First-principles data

A Ga-on-Ge substitution in La2Co2GeSi (P4mm) (1 in every 4 substituted) was studied in PBEsol+DMFT, where its largest local d moment surviving at long times in the paramagnet equals 0.296 Bohr magnetons and its largest instantaneous d-electron local moment equals 1.432 Bohr magnetons. Within DFT (LDA), the (100) surface of VW2GeSi5 (Fmm2) (9.0 Å thin film) is found to have a DOS within ~0.2 eV of EF of 0.721 states/eV per atom. Within DFT (PBEsol), the (100) surface of Ti2Ga5 (P4/mbm) (9.0 Å film) is found to have a DOS within ~0.2 eV of EF of 0.851 states/eV per atom. Within DFT (PBEsol), a Ge-on-Ga substitution (5-fold site) in ScPdGa4 (P21/m) (1 in every 16 substituted) is found to have a DOS within ~0.4 eV of EF of 0.326 states/eV per atom. A neutral Pd vacancy (next to 6 Cu and 6 Pd) in Pd5Cu4 (I4/mmm) (in the copper-rich limit, using a cell of 27 atoms) was studied in r2SCAN+D3(BJ)-ATM, where its E_f equals 1.18 eV. Within BLYP, a Mg-on-Co substitution in Ca3ScCoO6 (R-3c) (1 in every 4 substituted) is found to have a net spin magnetization integrated over the cell of 1 Bohr magnetons and a maximum site-projected spin moment of 0.336 Bohr magnetons. The (10-10) surface of Ti3Co2Au3 (P-62m) (5.9 Å film) was studied in DFT (PBEsol), where its work function equals 4.04 eV. Within hybrid DFT (HSE06), TaMo6 (R-3) (remark: doubtful: it includes the strain energy of another functional's geometry) is found to have a ΔHf of -0.06 eV/atom. The (100) surface of MgMnSi (P4/nmm) (5.7 Å film) was studied in DFT (LDA) (remark: doubtful: it includes the strain energy of another functional's geometry), where its surface energy per unit area equals 1.79 J/m2. A Pd-on-Cu substitution (site 2 of 3) in Co2NiCu3Al6 (Cm) (1 in every 9 substituted) was studied in MACE-MPA-0 (machine-learned potential), where its ΔE_sub equals -1.10 eV. Within hybrid DFT (HSE06), a neutral Ti vacancy (site 4 of 4) in Ti6InBi (Amm2) (32-atom cell) (remark: doubtful: the average over energy may be far from the value at the Fermi level itself, and can even change the other way) is found to have a DOS within ~0.4 eV of EF of 0.783 states/eV per atom. Ca6Sn2O (P-3m1) was studied in MACE-MPA-0 (machine-learned potential), where its elastic stiffness c44 equals 19.42 GPa, its Poisson's ratio (Hill) equals 0.233, its longitudinal acoustic velocity (polycrystalline average) equals 4.588 km s⁻¹, its transverse elastic wave velocity in the polycrystal equals 2.708 km s⁻¹ and its θD^el equals 299.0 K.